- bare Ge(100)-p(2×2), buckled-dimer reconstruction, reaction Ti(NMe2)3* → Ti(NMe2)2* + NMe2* (further dissociation; following Ti(NMe2)4 → Ti(NMe2)3* + NMe2*; the grafted Ti is bonded to one Ge of the surface), surface cell area 1.28 nm²: r2SCAN+rVV10 (remark: the reference surface isn't in its lowest form) zero-point correction to the activation barrier -0.11 eV, zero-point correction to the reaction energy -0.07 eV
- (110)-oriented silicon in which every top surface atom carries one H atom, etch step (*Si)(*SiH)2Si• + SF4(g) → (*Si)(*SiH)2SiF + SF3(g) (the dangling bond taking F from SF4), 1.25 nm² supercell: r2SCAN+rVV10 zero-point correction to the activation barrier (from the adsorbed state) -0.04 eV, zero-point correction to the transition-state energy (relative to the separated reactants) -0.03 eV, zero-point correction to the adsorption energy before reaction 0.01 eV
- a-SiO2 with 4.1 F/nm², ligand transfer F* + GaCl3 → Cl* + GaFCl2, which hands Cl to a top Si atom (originally bonded to 3 O and 1 F), surface unit cell of 1.45 nm²: r2SCAN+rVV10 (remark: one patch of a glass that a learned potential made; the surface is metastable, as it has a lower form) zero-point correction to the activation barrier (from the adsorbed state) -0.01 eV, zero-point correction to the transition-state energy (relative to the separated reactants) 0.00 eV, zero-point correction to the adsorption energy before reaction 0.01 eV, zero-point correction to the reaction energy (from the separated reactants to the separated products) -0.02 eV
- clean α-Al2O3(1-102) surface, etch step Cl2(g) → Cl (on 1 Al) + Cl (on 1 O) (Cl2 breaking its Cl-Cl bond), 1.22 nm² supercell: r2SCAN+rVV10 zero-point correction to the activation barrier (from the adsorbed state) -0.02 eV, zero-point correction to the transition-state energy (relative to the separated reactants) 0.00 eV, zero-point correction to the adsorption energy before reaction 0.02 eV, zero-point correction to the reaction energy (from the separated reactants to the product) 0.01 eV